Calculated properties

anatase TiO2 (I41/amd) with W on 3.12% of the Ti sites (9.1×10²⁰ cm⁻³), periodic array of neutral dopants, at the undoped r2SCAN lattice by r2SCAN (remark: not checked against measurements) -> mean linear lattice strain if the cell were freed 0.110 %, lattice strain along c if the cell were freed -0.386 %, lattice strain perpendicular to c if the cell were freed 0.359 %, linear lattice strain per dopant density 1.21 Å³, calculated change in the band gap from the dopants' lattice strain alone -0.034 eV
Si (Fd-3m) with In on 0.781% of the Si sites (3.9×10²⁰ cm⁻³), periodic array of neutral dopants, at the undoped r2SCAN lattice by r2SCAN -> mean linear lattice strain if the cell were freed 0.153 %, linear lattice strain per dopant density 3.95 Å³
InSb (F-43m) with Sn on 3.12% of the In sites (4.5×10²⁰ cm⁻³), periodic array of neutral dopants, at the undoped r2SCAN+rVV10 lattice by r2SCAN (remark: not checked against measurements; rough, as the carriers share unlike valleys) -> mean linear lattice strain if the cell were freed 0.167 %, linear lattice strain per dopant density 3.70 Å³, calculated change in the band gap from the dopants' lattice strain alone -0.030 eV
GaP (space group F-43m) doped with Zn to 1.5×10²¹ cm⁻³ (6.25% substitution of Ga), periodic array of neutral dopants, at the undoped r2SCAN lattice by r2SCAN (remark: not checked against measurements) -> mean linear lattice strain if the cell were freed -0.077 %, linear lattice strain per dopant density -0.50 Å³, calculated change in the band gap from the dopants' lattice strain alone -0.004 eV
F-43m AlAs containing 6.8×10²⁰ cm⁻³ of Cd_Al defects (3.12% of Al sites), periodic array of neutral dopants, at the undoped r2SCAN lattice by r2SCAN (remark: not checked against measurements) -> mean linear lattice strain if the cell were freed 0.211 %, linear lattice strain per dopant density 3.09 Å³, calculated change in the band gap from the dopants' lattice strain alone 0.010 eV
F-43m InP containing 3.1×10²⁰ cm⁻³ of Tl_In defects (1.56% of In sites), periodic array of neutral dopants, at the undoped r2SCAN+rVV10 lattice by r2SCAN (remark: not checked against measurements) -> mean linear lattice strain if the cell were freed 0.034 %, linear lattice strain per dopant density 1.11 Å³, calculated change in the band gap from the dopants' lattice strain alone -0.006 eV
F-43m CdTe containing 9.0×10²⁰ cm⁻³ of Cu_Cd defects (6.25% of Cd sites), periodic array of neutral dopants, at the undoped r2SCAN+rVV10 lattice by r2SCAN (remark: not checked against measurements) -> mean linear lattice strain if the cell were freed -0.727 %, linear lattice strain per dopant density -8.05 Å³, calculated change in the band gap from the dopants' lattice strain alone 0.071 eV
cubic SrTiO3 (Pm-3m) with F/(F+O) = 1.23% (6.2×10²⁰ cm⁻³), periodic array of neutral dopants, at the undoped r2SCAN lattice by r2SCAN (remark: not checked against measurements; forms that distort the whole host were lower) -> mean linear lattice strain if the cell were freed 0.058 %, linear lattice strain per dopant density 0.93 Å³, calculated change in the band gap from the dopants' lattice strain alone -0.004 eV
Tl-doped ZnO (P63mc, 6.25% of Zn sites substituted, 2.6×10²¹ cm⁻³), periodic array of neutral dopants, at the undoped r2SCAN lattice by r2SCAN (remark: not checked against measurements) -> mean linear lattice strain if the cell were freed 1.074 %, lattice strain along c if the cell were freed 1.410 %, lattice strain perpendicular to c if the cell were freed 0.906 %, linear lattice strain per dopant density 4.06 Å³, calculated change in the band gap from the dopants' lattice strain alone -0.054 eV
MgZnO2 (Pmc21) with 12.5% of the Zn sites occupied by Al (2.6×10²¹ cm⁻³), ordered alloy, periodic array of neutral dopants, at the undoped r2SCAN lattice by r2SCAN (remark: not checked against measurements) -> mean linear lattice strain if the cell were freed 0.050 %, lattice strain along a if the cell were freed -0.021 %, lattice strain along b if the cell were freed -0.022 %, lattice strain along c if the cell were freed 0.192 %, linear lattice strain per dopant density 0.19 Å³, calculated change in the band gap from the dopants' lattice strain alone -0.007 eV
InGaZnO4 (space group R3m) doped with 1.4×10²¹ cm⁻³ Re on 11.1% of the In sites, crystal with Ga and Zn in separate layers, periodic array of neutral dopants, at the undoped r2SCAN lattice by r2SCAN (remark: not checked against measurements) -> mean linear lattice strain if the cell were freed 0.077 %, lattice strain along c if the cell were freed 0.103 %, lattice strain perpendicular to c if the cell were freed 0.064 %, linear lattice strain per dopant density 0.57 Å³, calculated change in the band gap from the dopants' lattice strain alone -0.010 eV
ZnTe (space group F-43m) doped with Cl to 1.1×10²¹ cm⁻³ (6.25% substitution of Te), periodic array of neutral dopants, at the undoped r2SCAN+rVV10 lattice by r2SCAN (remark: not checked against measurements; rough, as the carriers share unlike valleys) -> mean linear lattice strain if the cell were freed -0.043 %, linear lattice strain per dopant density -0.38 Å³, calculated change in the band gap from the dopants' lattice strain alone 0.007 eV
InAs (F-43m) with Ca on 3.12% of the In sites (5.6×10²⁰ cm⁻³), periodic array of neutral dopants, at the undoped r2SCAN+rVV10 lattice by r2SCAN (remark: not checked against measurements) -> mean linear lattice strain if the cell were freed 0.234 %, linear lattice strain per dopant density 4.21 Å³, calculated change in the band gap from the dopants' lattice strain alone -0.039 eV
HfS2 (P-3m1) with 1.04% As substitution for S (3.1×10²⁰ cm⁻³), bulk layered crystal, periodic array of neutral dopants, at the undoped r2SCAN+rVV10 lattice by r2SCAN+rVV10 (remark: not checked against measurements) -> mean linear lattice strain if the cell were freed -0.007 %, lattice strain along c if the cell were freed -0.197 %, lattice strain perpendicular to c if the cell were freed 0.088 %, linear lattice strain per dopant density -0.22 Å³, calculated change in the band gap from the dopants' lattice strain alone -0.003 eV
Be-doped Si (Fd-3m, 7.7×10²⁰ cm⁻³, 1.56 at.% substitutional Be), periodic array of neutral dopants, at the undoped r2SCAN lattice by r2SCAN -> mean linear lattice strain if the cell were freed -0.174 %, linear lattice strain per dopant density -2.24 Å³
cubic BN (F-43m) doped with Ge on 6.25% of the B sites (5.3×10²¹ cm⁻³), periodic array of neutral dopants, at the undoped r2SCAN lattice by r2SCAN (remark: not checked against measurements) -> mean linear lattice strain if the cell were freed 1.834 %, linear lattice strain per dopant density 3.45 Å³, calculated change in the band gap from the dopants' lattice strain alone -0.072 eV
F-43m InSb containing 4.5×10²⁰ cm⁻³ of Al_In defects (3.12% of In sites), periodic array of neutral dopants, at the undoped r2SCAN+rVV10 lattice by r2SCAN (remark: not checked against measurements) -> mean linear lattice strain if the cell were freed -0.184 %, linear lattice strain per dopant density -4.09 Å³, calculated change in the band gap from the dopants' lattice strain alone 0.034 eV
P63mc 4H-SiC with 1.56% substitution of Si by V (7.6×10²⁰ cm⁻³), periodic array of neutral dopants, site beside 4 C (quasi-cubic), at the undoped r2SCAN lattice, site symmetry m by r2SCAN (remark: not checked against measurements; another form is close in energy, and other methods may prefer it) -> mean linear lattice strain if the cell were freed 0.100 %, lattice strain along c if the cell were freed 0.053 %, lattice strain perpendicular to c if the cell were freed 0.123 %, linear lattice strain per dopant density 1.32 Å³, calculated change in the band gap from the dopants' lattice strain alone 0.004 eV
F-43m InAs containing 5.6×10²⁰ cm⁻³ of N_As defects (3.12% of As sites), periodic array of neutral dopants, at the undoped r2SCAN+rVV10 lattice by r2SCAN (remark: not checked against measurements) -> mean linear lattice strain if the cell were freed -0.578 %, linear lattice strain per dopant density -10.41 Å³, calculated change in the band gap from the dopants' lattice strain alone 0.095 eV
AlSb (space group F-43m) doped with Zn to 1.1×10²¹ cm⁻³ (6.25% substitution of Al), periodic array of neutral dopants, at the undoped r2SCAN+rVV10 lattice by r2SCAN (remark: not checked against measurements) -> mean linear lattice strain if the cell were freed -0.125 %, linear lattice strain per dopant density -1.17 Å³, calculated change in the band gap from the dopants' lattice strain alone -0.005 eV
Mn-doped Si3Ge (P-4m2, 6.25% of Ge sites substituted, 7.5×10²⁰ cm⁻³), ordered alloy, periodic array of neutral dopants, at the undoped r2SCAN lattice by r2SCAN (remark: not checked against measurements) -> mean linear lattice strain if the cell were freed 0.025 %, lattice strain along c if the cell were freed 0.590 %, lattice strain perpendicular to c if the cell were freed -0.258 %, linear lattice strain per dopant density 0.33 Å³, calculated change in the band gap from the dopants' lattice strain alone -0.041 eV